r2SCAN run on Pd2Si (space group P-62m), Re migration by the vacancy mechanism, on Pd's site, paired with a vacancy of Pd finished: Q_Bader(Re), lowest-energy state = -0.18 e, magnetic moment of Re in the lowest-energy state = 0 μB, relaxation volume Ω_rel of the lowest-energy state = -1.0 Å^3, d_min(Re-Si) in the lowest-energy configuration = 2.46 Å, d_min(Re-Pd) in the lowest-energy configuration = 2.89 Å
r2SCAN run on wurtzite gallium mononitride, rhenium atom occupying a gallium lattice site, charge +4, atom: Re with 4 N at 1.83 to 1.84 Å, part of the defect finished: ground-state Bader charge of Re = 2.23 e
r2SCAN run on RuTi (space group Pm-3m), vacancy-assisted rhenium migration, substituting for Ru, as a complex with a vacant Ru site finished: Q_Bader(Re), lowest-energy state = -1.55 e, magnetic moment of Re in the lowest-energy state = 0 μB, relaxation volume Ω_rel of the lowest-energy state = -2.4 Å^3, d_min(Re-Ti) in the lowest-energy configuration = 2.64 Å, d_min(Re-Ru) in the lowest-energy configuration = 3.07 Å
r2SCAN run on Ta5N6 (space group P6_3/mcm), rhenium atom occupying a tantalum lattice site, lowest-energy inequivalent site finished: QTAIM atomic charge q(Re) = 1.23 e, local magnetic moment on Re = 0 μB, relaxation volume = 0.1 Å^3, shortest Re-N interatomic distance = 2.18 Å, shortest Re-Ta interatomic distance = 2.74 Å
r2SCAN+rVV10 run on one Re adatom on free-standing monolayer h-BN carrying a single Stone-Wales defect, adsorption site on approach from below finished: Bader effective charge of Re, positive for electron loss = 0.10 e, Hirshfeld magnetic moment of Re = 0.84 μB, total spin moment M_tot = 1 μB, nearest-neighbor Re–N distance = 1.99 Å, nearest-neighbor Re–B distance = 1.99 Å